Calculated properties

| Compound | Space group | Case | Theory | Remark | Result |
|---|---|---|---|---|---|
| TiSi2 | Fddd | free-standing 1.28 nm diameter [001] nanowire, with a the shortest axis and c the longest, 78 atoms per repeat, as Ti26Si52, 300 K, current along the wire | RPBE on rescaled r²SCAN geometries | not checked against measurements; partly reconstructed from the ideal cut; functionals differ widely on its moments | G_ball (ΔEF = -0.2 eV) 2.14 G₀; G_ball (ΔEF = -0.1 eV) 2.07 G₀; G_ball (ΔEF = +0.1 eV) 1.77 G₀; G_ball (ΔEF = +0.2 eV) 2.27 G₀ |
| amorphous SiO2 with a surface OH density of 4.1 nm⁻² | - | Cl atom (bonded to Ta; Cl-Ta 2.26 Å) of intact adsorbed TaCl5, surface coverage 0.69 nm⁻² | r²SCAN ΔSCF on r²SCAN+rVV10 geometries | not checked against measurements; one small patch, and a learned potential made the glass; the surface is metastable, as it has a lower form | Cl 2p3/2 core-level shift vs. the mean of the 5 Cl atoms bonded to Ta in gas-phase TaCl5 -0.91 eV; initial-state Cl 2p3/2 core-level shift vs. Cl bonded to Ta in gas-phase TaCl5, averaged over 5 such atoms -0.29 eV; ΔEFS(Cl 2p3/2) relative to the mean over 5 Cl atoms bonded to Ta in gaseous TaCl5 -0.62 eV |
| cassiterite (SnO2) | - | cadmium substitutional on tin, charge 0, spin 1, about D2h symmetry, nucleus: Sn with 6 O at 2.04 to 2.07 Å, 2.04 Å from the atom with the most spin, mean of 2 alike | DD-PBE0 on HSE06 geometries | - | local spin population from Voronoi analysis -0.005 electrons |
| amorphous In-Ga oxide (In:Ga = 1:1) | - | O atom (bonded to 2 In and 1 Ga; 3.79 Å from the defect) at an O vacancy with one H 2.1 Å away (charge -1; as H on metal; the missing O was bonded to 1 In and 2 Ga; the metals nearest to the vacant site are Ga at 1.4 Å, In at 1.7 Å, Ga at 2.5 Å, Ga at 3.4 Å and Ga at 3.4 Å) | r2SCAN meta-GGA | such values missed their lab check; a learned potential made the glass; the structure isn't a minimum in HSE06; metals trap two of the electrons, and in HSE06 such forms are almost never as stable as charge +1 | ¹⁷O quadrupolar coupling constant C_Q 4.88 MHz; EFG asymmetry parameter η 0.40 |
| the reaction Mo(acac)3* → Mo(CH3C(O)CC(CH3)O)(acac)2* + H* on Mo(110) precovered with 6.8 NH per nm² | - | 1.75 nm² cell, acac: acetylacetonate | optB88-vdW//rev-vdW-DF2 | the same calculation in rev-vdW-DF2 missed its lab check on clean surfaces' barriers | activation barrier relative to the adsorbed reactant 0.52 eV; apparent activation energy relative to the gas-phase reactant -3.59 eV; ΔEa,app (covered − clean), with gas-phase reference states 2.27 eV |
| TiSi | #62 | zinc substitutional on silicon, chemical potentials bounded by the elemental phases or spontaneous vacancy formation, competing compounds not considered | r2SCAN meta-GGA | not checked against measurements | solution energy of Zn under Ti-rich conditions, relative to bulk Zn -0.50 eV; solution energy of Zn under Si-rich conditions, relative to bulk Zn 1.11 eV |
| SiH2Cl2(ads) → SiHCl2(ads) + H(ads) on TaSi2(10-12) (Si termination, Ta precoverage 17.7 nm⁻²) | - | in-plane cell area 1.53 nm² | optB88-vdW//rev-vdW-DF2 | the same calculation in rev-vdW-DF2 missed its lab check on clean surfaces' barriers; the layer has a lower arrangement that the search missed; the barrier may be far too high, as the path may not begin at the reactant's lowest pose; the saddle is mainly another motion than the bond's breaking; further bonds break past the saddle | apparent activation energy relative to the gas-phase reactant -0.81 eV |
| adlayer of Cp on Mo/Si-terminated tetragonal MoSi2(110) | - | in-plane cell area 1.61 nm² | r²SCAN+rVV10//rev-vdW-DF2 | not checked against measurements; the surface itself rearranges; a forced packing, past saturation | average formation energy per adsorbate at a coverage of 5.6 nm⁻², relative to gas-phase CH4 and H2 6.95 eV |
| reaction Zr(C2H5)CpCl2* → ZrCpCl2* + C2H5* on Al-terminated D023-ZrAl3(110) | - | - | harmonic transition-state theory on RPBE//rev-vdW-DF2 | - | lg(k_rev/s⁻¹) at 300 °C, site-normalised, unit coverages 4.5 |
| MgO | - | gallium substitutional on magnesium, overall spin moment 1 μB when the defect charge is 0, 0 μB when it is -1 | HSE06 hybrid DFT | one charge is never the lowest (negative U); such values missed their lab check | Franck–Condon relaxation energy in charge state 0 after a vertical transition from charge state -1 1.44 eV; mean number of phonons emitted (Huang–Rhys factor) on relaxing in charge state 0 from the charge -1 geometry 21; effective phonon frequency ħΩ for charge state 0 in the 0/-1 configuration coordinate diagram 61 meV; Franck–Condon relaxation energy in charge state -1 after a vertical transition from charge state 0 1.32 eV; mean number of phonons emitted (Huang–Rhys factor) on relaxing in charge state -1 from the charge 0 geometry 18; effective phonon frequency ħΩ for charge state -1 in the 0/-1 configuration coordinate diagram 65 meV |
| single C atom inserted into amorphous Mo2C | - | averaged over structural models, ZPE neglected | RPBE on rescaled r²SCAN geometries | not checked against measurements; a most stable site has a host atom moved to another place, and a lower one may have been missed; exchange with the host's own atoms wasn't searched, and may be easier; for H in metallic glasses such barriers are mostly above the measured ones; a learned potential made the glass | energy barrier to diffusion E_diff 2.51 eV |
| the aqueous oxidation of the In-P bond of In(OH)2(H2O)-PH2 (a cluster model of InP) by Br2 | - | 3 further explicit waters, etchant at 1 mol/L, multistep oxidation | LC-ωPBE-D3(BJ)/SMD//B3LYP-D4 | this method missed its lab check; the change with temperature is unreliable; rough, as its top isn't a saddle; the metal has fewer neighbors than in many solids, so may react far more easily than its film; the metal may hold too few waters; ωB97M-V's barriers on metals are below measured ones | common logarithm of the transition-state theory (TST) rate per bond per second in 1 molar etchant at 80 °C 9.9 |
| rhombohedral Sb2Te3 | R-3m | interstitial Ag | DD-RSH-CAM + a hydrogenic model with r²SCAN's band mass | an unsure finite-size correction; a lower state may be missing; spin-orbit coupling matters here, and is left out; less sure for a partly filled d or f shell; this method missed its lab check | E(+/0) - E_VBM 0.28 eV; E_CBM - E(+/0) 0.00 eV |
| gaseous SeMe(NiPr2)⁻ | - | doublet, in loosely held pieces, anion of: (diisopropylamido)(methyl)selenium | ωB97X-D3(BJ) | - | Hirshfeld charge on Se -0.62 e; Hirshfeld spin population ρ_spin(Se) 0.00 |
| one Cl atom replacing one O atom in amorphous Ga-Zn oxide (Ga:Zn atomic ratio 1:1) | - | averaged across sites | HISS | a learned potential made the glass; not checked against measurements; a lower hop is often missed; one hop doesn't show how mobile it is | minimum single-hop activation energy for Cl migration, q = +1 1.74 eV |
| amorphous InGaZnO4 (cooled at 270 K/ps) | - | In atom (neighbours O at 2.09, 2.11, 2.11, 2.14 and 2.21 Å; nearest metal Ga at 3.12 Å; 4.6 Å from the defect) at an O vacancy holding one H (charge 0; as H on metal; the missing O was bonded to 2 In and 1 Ga; nearest metals Ga at 1.9 Å, In at 2.3 Å, Zn at 2.7 Å, In at 2.7 Å and In at 3.6 Å) | HSE06 on r²SCAN geometries | not checked against measurements; a learned potential made the glass; it may ionize in a larger cell; this method's Ga and In couplings were 30 to 70% too small in two measured radicals; the isotropic part lacks core polarization; this form is never the stable one in HSE06 | isotropic ¹¹⁵In HFCC 111 MHz; smallest-magnitude eigenvalue of the In-115 hyperfine matrix 109 MHz; ¹¹⁵In hyperfine interaction along the principal axis of second-strongest coupling 110 MHz; ¹¹⁵In hyperfine coupling tensor principal component (largest in magnitude) 115 MHz |
| elementary step Rh(CH2CHCH2)(CO)2* + H* → Rh(CO)2* + CH3CHCH2* on Rh(100) | - | - | r²SCAN+rVV10//rev-vdW-DF2 | the same calculation in rev-vdW-DF2 missed its lab check; the saddle is only one stage's, and another may be higher; DFT didn't follow the whole path | activation energy relative to the separately adsorbed reactants 0.91 eV |
| wurtzite AlN | P63mc | S on N's site next to Ti on Al's site, charge 0, spin 1, about C3v symmetry, nucleus: Al with 4 N at 1.89 to 1.93 Å, 4.35 Å from the atom with the most spin | DD-PBE0 on HSE06 geometries | the isotropic part lacks core polarization | ²⁷Al isotropic hyperfine coupling constant -2.23 MHz; ²⁷Al dipolar hyperfine coupling b (A∥ = a_iso + 2b) -0.04 MHz |
| a-InGaZnO (In:Ga:Zn = 1:1:4) | - | Zn atom (neighbours O at 1.94, 2.00, 2.09 and 2.20 Å; H at 1.81 Å; nearest metal Zn at 2.82 Å; 1.81 Å from the defect) at interstitial H (charge -1; as H on metal; nearest metals Zn at 1.8 Å, Ga at 1.8 Å, Zn at 2.2 Å, Zn at 2.5 Å and Zn at 2.7 Å) | r²SCAN ΔSCF | not checked against measurements; a learned potential made the glass; usually not the lowest form at this charge; without the cell's charged background, about 0.2 eV higher per unit of positive charge | ΔBE(Zn 2p) relative to the Zn mean in the defect-free film 0.10 eV |
| HfSiO4 | #141 | nitrogen substitutional on oxygen adjacent to a phosphorus substitutional on silicon, charge -1, spin 1/2, about C1 symmetry, nucleus: Si with 4 O at 1.61 to 1.63 Å, 3.65 Å from the atom with the most spin | PBEsol on HSE06 geometries | this charge is never the stable one; not a gapped ground state in this method; the isotropic part lacks core polarization | ²⁹Si a_iso -0.86 MHz; ²⁹Si anisotropic hyperfine parameter b (with A∥ = a + 2b) -0.90 MHz |
| gas-phase silylation Cu(dmap)2 + SiHCl3 → Cu(SiCl3)(dmap) + Hdmap | - | Hdmap: 1-dimethylamino-2-propanol, dmap: 1-dimethylamino-2-propoxide | ωB97M-V//ωB97X-D3(BJ) | not checked against measurements | transition-state enthalpy at 298 K relative to the separated reactants, doublet path, step 1 of 2 17.7 kJ/mol |
| SiH3SiH2SiH2* on Co/Si-terminated CoSi2(110) | - | - | RPBE//rev-vdW-DF2 | the same calculation in rev-vdW-DF2 missed its lab check; a bond is so stretched that an adsorbate may be little more than its pieces; some starts fell apart, so it may be short-lived | reaction energy of formation from gaseous SiH4 and gaseous H2 -0.77 eV |
| amorphous ternary oxide containing gallium and zinc in a mole ratio of 5 to 1 | - | Ga atom (bonded to 4 O at 1.83 to 1.87 Å) (the 3rd highest in coupling of 3 such), pristine structure from quench run 4 | r²SCAN with semicore states | such values missed their lab check; a learned potential made the glass | gallium-71 quadrupolar coupling C_Q -18.3 MHz |
| KTaO3 | #221 | cubic perovskite structure, relaxed shear deformation along [110] on (001) | r2SCAN meta-GGA | past the first instability in r2SCAN | strain along the plane normal under 7% shear 0.0 %; strain along the plane normal under 10.5% shear 0.0 %; strain along the plane normal under 14% shear 0.0 %; strain along the plane normal under 17.5% shear 0.1 %; strain along the plane normal under 21% shear 0.3 %; strain along the plane normal under 24.5% shear 0.5 % |
| amorphous In-Zn oxide (In:Zn = 1:1) | - | O atom (neighbours Zn at 2.02 Å (which has 4 O), In at 2.12 Å (5 O), In at 2.16 Å (5 O), Zn at 2.26 Å (4 O); 1.61 Å from the defect) at an O vacancy (charge +2; the missing O was bonded to 2 In and 2 Zn; nearest metals Zn at 2.1 Å, Zn at 2.2 Å, In at 2.3 Å, In at 2.8 Å and In at 3.3 Å) | LAK on r²SCAN geometries | such values missed their lab check; a learned potential made the glass; the sign means little, as η is near 1 | ¹⁷O quadrupolar coupling constant C_Q -2.85 MHz; EFG asymmetry parameter η 0.79 |
| gaseous Co(NH2)(iPr-amd) | - | name: amido(N,N'-diisopropylacetamidinato)cobalt | binary-encounter-Bethe (BEB) theory on G0W0 levels//ωB97X-D3(BJ) | not checked against measurements | maximum total electron ionization cross section σ_max 33.6 Å²; E(σ_max) for electron-impact ionization 80 eV |
| beta-Si3N4(0001) covered with 6.0 NH2 and 6.0 NH per square nanometre, then with 0.7 HCl per square nanometre added | - | recoil ejection of Si(NH3) from the surface, Si(NH3) given 33.18 eV along the outward surface normal as one unit, bound by 3 Si-N bonds, Si 2.70 Å beneath the top atom, 1.50 nm² cell, T = 0 K, one MD run, leaving fragment counted as the kicked atoms and any ligands that stayed on them, without those that detached | r²SCAN molecular dynamics | - | greatest force pulling the departing fragment back 10.07 eV/Å; rise of the departing fragment at the maximum attractive force 1.18 Å |
| Ti2N | #136 | phosphorus in an interstitial position, ground-state site, P displaces host N from its site, 6-fold Ti coordination, ejected N off the lattice, P supplied by PH3, H2 released | r2SCAN meta-GGA | not checked against measurements; the lowest interstitial has a host atom off its site, which may take a high barrier to reach; in the undisturbed crystal it would dissolve less, bind to vacancies more strongly and perhaps move faster | heat of solution without zero-point correction 0.61 eV; heat of solution with zero-point correction 0.45 eV |
| a-InGaZnO (In:Ga:Zn = 1:1:2) | - | O atom (neighbours Ga at 1.88 Å (which has 4 O), Zn at 2.06 Å (4 O), In at 2.15 Å (6 O), In at 2.44 Å (6 O)), pristine, quenched model 5, 1 eV broadening, energies calibrated against the measured ZnO peak | LAK with a full core hole on r²SCAN geometries | such values missed their lab check; a learned potential made the glass | leading-edge position of the O K-edge XAS at σ_abs = 0.25 Mb 532.18 eV; O K-edge absorption centroid position in the 528–548 eV window 538.16 eV; energy of the 1st of 2 peaks in the oxygen K-edge X-ray absorption spectrum 534.1 eV; O K-edge XAS peak position (peak 2 of 2) 537.0 eV |
| 4H-SiC | #186 | magnesium substitutional on silicon adjacent to a native carbon interstitial, Si site with quasi-cubic stacking, spin magnetic moments of 0 μB in the +2 charge state and 1 μB in the +1 charge state, with the +1 state in a metastable atomic configuration | DD-r²SCAN | the same atoms are lower as another defect; such values missed their lab check | PL FWHM (0 K, electron capture, initial charge +2) 0.39 eV; photoluminescence linewidth at 0 K for recombination of a valence-band hole with the defect in charge state +1 0.40 eV |
| NH2 on unpassivated TiC(100) | - | undissociated, 0.82 molecules/nm² | RPBE | - | shortest bond length between an N atom of the adsorbate and an Ti atom of the surface 2.19 Å |
| V_N–F complex near the Si3N4/polar GaN interface | - | a-Si3N4/GaN(0001) Ga-face, interface 1, 5.1 Å into the a-Si3N4 | TASK | one site in one model; a metastable level in HSE06; includes a wider rearrangement of the stack; the same calculation in HSE06 missed its lab check | thermodynamic charge-state transition energy (+1/0) from the valence band top of GaN 2.16 eV |